DFT results

When one He atom in non-crystalline In$_{2}$O$_{3}$ (at one cell's bottleneck, in a ring of 3 In and 3 O atoms, centred 1.82 Å from the nearest atom of the undisturbed glass, closest contact He to O 2.03 Å, at the transition state) is calculated with r²SCAN+rVV10 (remark: a learned potential made the glass), the highest harmonic vibrational wavenumber of the guest in the rigid glass is 830 1/cm and the 2nd highest harmonic frequency of the guest (host atoms fixed) is 700 1/cm.
We ran r²SCAN+rVV10 on the band of the O-H stretch of weakly hydrogen-bonded OH bonded to Ga and W (one mode per cell) at the reacting site before the step O-WF5* + H2O → O-WF4(OH)* + HF (earlier: WF6 binds at O-H and loses F as HF) on amorphous InGaZnO$_{4}$ with 6.9 OH/nm² (cell area 1.2 nm²) (remark: such values missed their lab check in r2SCAN+rVV10; one small patch, and a learned potential made the glass; rough for a hydrogen-bonded group) and found that its ν$_{anh}$ (Morse estimate) is 3448 1/cm.
When Pt on Al's site in wurtzite AlN (space group P63mc) (charge 0, spin 3/2, about C3v symmetry, nucleus: Al with 4 N at 1.88 to 1.89 Å, 3.14 Å from the atom with the most spin, mean of 3 alike) is calculated with DFT-HSE06 (remark: the isotropic part lacks core polarization), the ²⁷Al Fermi contact coupling A$_{iso}$ is 0.03 MHz and the b(²⁷Al) = (A$_{∥}$ − A$_{iso}$)/2 is 0.48 MHz.
When the gas-phase dissociative electron attachment e⁻ + MnCp(CO)(N2) → MnCp(CO)⁻ + N2 is calculated with B2GP-PLYP-D3(BJ)//ωB97X-D3(BJ) (remark: not checked against measurements; a ground state's spin is unsure; spin-contaminated), the thermochemical threshold at 0 K is -0.04 eV.
When the cleavage of adsorbed CH$_{3}$CH(CH$_{3}$)OH to adsorbed CH$_{3}$CH(CH$_{3}$)O plus adsorbed H on Mo(110) precovered to 1.1 PhMe per nm² (surface cell area 1.75 nm²) is calculated with harmonic transition-state theory on rev-vdW-DF2 (remark: this method missed its lab check on clean surfaces' barriers; any barrier to entering the layer is left out; may be too fast, as any rise to the separated fragments isn't counted), the log10 of the reactive sticking coefficient at 300 °C, neglecting site blocking by the layer is 0.0.
We ran r²SCAN+rVV10 on the etch step (*Ge)(*GeH)2Ge(OCH3) + H2O(g) → (*Ge)(*GeH)Ge(OCH3)(OH) + *GeH2 (H2O breaking the Ge-Ge chain bond) on Ge(110) surface with each topmost Ge atom bonded to one H atom (1.36 nm² surface cell) and found that its change in outward dipole moment per cell from the initial surface to the transition state is 0.04 e Å, its Hirshfeld charge at the saddle point on the O atom taking part in the reaction is -0.18 e, its Hirshfeld charge at the saddle point on the H atom taking part in the reaction is 0.03 e and its change in outward dipole moment per cell from the initial surface to the adsorbed products is -0.04 e Å.
When the reaction Pb(HCOO)* + F* + HCOOH(g) → Pb(HCOO)2* + HF(g) at a top Pb atom (originally bonded to 7 F) on β-PbF2(111) (1.35 nm² cell) is calculated with r²SCAN+rVV10 (remark: not checked against measurements; may include a rearrangement of the surface), the energy of reaction for ligand uptake is -0.17 eV.
We ran PBEsol on HSE06 geometries on Re on Ti's site in tetragonal SrTiO3 (space group I4/mcm) (charge 0, spin 3/2, about C4h symmetry, nucleus: O with 2 Ti at 1.93 to 1.98 Å and 3 Sr at 2.75 to 2.76 Å, 4.38 Å from the atom with the most spin, mean of 24 alike) (remark: some of the distortion may be the host's own) and found that its isotropic part of the ¹⁷O hyperfine tensor is 0.07 MHz, its electron–nuclear dipolar coupling constant T for ¹⁷O (A∥ = A$_{iso}$ + 2T) is -0.21 MHz, its ¹⁷O quadrupole coupling constant is -0.52 MHz and its atomic spin population (Voronoi partitioning) is 0.004 electrons.
When the ($\mathrm{S_{O}}$–$\mathrm{Nb_{Hf}}$) defect complex in monoclinic hafnium oxide (charge 0, spin 1/2, on the O site with 3 Hf at a mean 2.08 Å, about C1 symmetry, nucleus: Hf with 7 O at 2.04 to 2.25 Å, 3.35 Å from the atom with the most spin) is calculated with PBEsol on HSE06 geometries (remark: hardly checked against measurements for such a metal; the isotropic part lacks core polarization), the Hf-177 isotropic HFCC is 20.4 MHz and the ¹⁷⁷Hf dipolar HFC A$_{dip}$ (A∥ = A$_{iso}$ + 2A_dip) is -0.36 MHz.
We ran DFT-PBEsol on antipolar orthorhombic (Pbca) Hf0.25Zr0.75O2 with Si on 3.12% of the cation sites (stress-free, one quasi-random Zr24Hf7SiO64 cell) (remark: not checked against measurements) and found that its computed bandgap (counting any defect levels) is 3.62 eV.
We ran r²SCAN with a full core hole on an O atom (neighbours Ga at 1.83 Å (which has 4 O), Ga at 1.97 Å (5 O), In at 2.16 Å (5 O); 3.82 Å from the defect) at an O vacancy (charge 0; the missing O was bonded to 1 Ga and 2 Zn; nearest metals Zn at 1.5 Å, Ga at 1.7 Å, Zn at 1.9 Å, Ga at 3.2 Å and In at 3.6 Å) in amorphous oxide with a metal composition of In:Ga:Zn = 1:4:1 (broadened by 1 eV, energy scale aligned to the experimental peak of ZnO) (remark: such values missed their lab check; a learned potential made the glass; includes a lasting rearrangement of the glass) and found that its oxygen K-edge XAS onset (0.25 Mb cross-section threshold) is 532.17 eV, its O K-edge XAS centroid (528–548 eV) is 538.55 eV, its O K-edge NEXAFS peak position (1st of 3) is 534.7 eV, its O K-edge XAS peak position (peak 2 of 3) is 536.0 eV and its energy of the 3rd of 3 peaks in the O K-edge XAS spectrum is 539.0 eV.
When SiMe4 adsorbed on bare InP(110) (not dissociated, surface concentration 0.68E14 cm-2) is calculated with rev-vdW-DF2//r²SCAN+rVV10 (remark: the same calculation in r2SCAN+rVV10 missed its lab check), the energy of adsorption, negative when adsorption is favorable is -0.45 eV.
We ran ωB97M-V//ωB97X-D3(BJ) on the gas-phase addition Mo((CH3)3CN)2Cl2 + Si2H6 → Mo(SiH3NC(CH3)3)((CH3)3CN)(SiH3)Cl2 (remark: not checked against measurements) and found that its Δ$_{r}$H(298 K) is -68.2 kJ mol⁻¹, its ΔG$_{r}$ at 1 bar and 100 °C is 1.1 kJ mol⁻¹, its ΔG$_{r}$ at 1 bar and 200 °C is 19.7 kJ mol⁻¹, its ΔG$_{r}$ at 1 bar and 300 °C is 38.1 kJ mol⁻¹ and its ΔG$_{r}$ at 1 bar and 400 °C is 56.3 kJ mol⁻¹.
When vanadium (V, which isn't a vacancy) on Si's site next to a vacancy of C in 4H-SiC (space group P63mc) (4H polytype, charge -2, spin 1/2, on the hexagonal site of C and the quasi-cubic site of Si, about Cs symmetry, nucleus: Si with 4 C at 1.85 to 1.90 Å, 2.99 Å from the atom with the most spin, mean of 2 alike) is calculated with r²SCAN on HSE06 geometries, the atomic spin population (Voronoi partitioning) is 0.006 electrons.
We ran ωB97M-V/SMD//B3LYP-D4 on the aqueous-phase water attack that cleaves the Si-O bond of a low-k carbon-doped oxide model (the Si(CH$_{3}$)(OH)$_{2}$-OSiH$_{3}$ cluster) (neat H₂O, associative path, 4 added explicit H₂O) (remark: this method missed its lab check) and found that its Gibbs free energy barrier at 25 °C (largest rise from the reactants or any preceding minimum) is 101.4 kJ mol⁻¹ and its log10 of the Eyring rate constant per bond (s⁻¹) in pure water at 25 °C is -5.0.
When the $\mathrm{Re_{Y}}$ defect in Al3 N4 Y1 (space group #8) (chemically ordered alloy) is calculated with DFT-HSE06 (remark: a charge may not be stable; the carriers may be the host's own), the highest stable charge q is 4 e.